First-principles data

Task: estimate the MS2 result for AlGaIn2N4 (space group P3m1, trigonal).
Answer: calculated smallest direct gap 0.415 eV